[r²SCAN+rVV10] MgSiO₃ (amorphous), reaction Si-O + H2 → Si-H + H-O of one molecule with one Si-O bond, at one 1.63 Å bond picked as typical, with the attacked Si bonded to 4 O, and the leaving O to 1 Si and 2 Mg at angles of 117° and 125° to the bond, with the molecule beside it, before it reacts (remark: a learned potential made the glass): distance of the departing oxygen atom from the attacked silicon atom = 1.64 Å, separation between the Si under attack and the incoming molecule's attacking H = 3.19 Å, d(H_attacking–H_transferred) = 0.75 Å, d(O_leaving–H_transferred) = 2.01 Å
[r²SCAN+rVV10] Si₄O₅N₂ (amorphous), reaction Si-O + HCl → Si-Cl + H-O of one molecule with one Si-O bond, at one 1.63 Å bond picked for a low transition state, with the attacked Si bonded to 3 O and 1 N, and the leaving O to 2 Si at an angle of 131° to the bond, in the product (remark: a learned potential made the glass; the attacked bond doesn't fully break): distance of the departing oxygen atom from the attacked silicon atom = 1.80 Å, Si(attacked)–Cl(molecule) distance = 2.29 Å, internuclear distance r from the transferred H to the Cl of the attacking molecule = 2.24 Å, d(O_leaving–H_transferred) = 0.98 Å
[r²SCAN+rVV10] SiOₓ (amorphous, x = 1.5, cell formula Si₄₄O₆₆), reaction Si-O + HCl → Si-Cl + H-O of one molecule with one Si-O bond, at one 1.63 Å bond picked for a low product, with the attacked Si bonded to 4 O, and the leaving O to 2 Si at an angle of 153° to the bond, in the product (remark: the glass is a bond-switching model): distance of the departing oxygen atom from the attacked silicon atom = 2.76 Å, Si(attacked)–Cl(molecule) distance = 2.06 Å, internuclear distance r from the transferred H to the Cl of the attacking molecule = 3.76 Å, d(O_leaving–H_transferred) = 0.98 Å
[r²SCAN+rVV10] Zn₂SiO₄ (amorphous), reaction Si-O + H2 → Si-H + H-O of one molecule with one Si-O bond, at one 1.68 Å bond picked as typical, with the attacked Si bonded to 4 O, and the leaving O to 1 Si and 3 Zn at angles of 87°, 108° and 108° to the bond, with the molecule beside it, before it reacts (remark: a learned potential made the glass): distance of the departing oxygen atom from the attacked silicon atom = 1.67 Å, separation between the Si under attack and the incoming molecule's attacking H = 3.50 Å, d(H_attacking–H_transferred) = 0.76 Å, d(O_leaving–H_transferred) = 2.49 Å
[r²SCAN+rVV10] La₂Si₂O₇ (amorphous), reaction Si-O + HF → Si-F + H-O of one molecule with one Si-O bond, at one 1.61 Å bond picked as typical, with the attacked Si bonded to 4 O, and the leaving O to 1 Si and 3 La at angles of 94°, 96° and 145° to the bond, at the transition state (remark: a learned potential made the glass; other bonds change too; the attacked bond doesn't fully break): distance of the departing oxygen atom from the attacked silicon atom = 1.66 Å, Si(attacked)–F(molecule) distance = 2.59 Å, internuclear distance r from the transferred H to the F of the attacking molecule = 1.45 Å, d(O_leaving–H_transferred) = 1.06 Å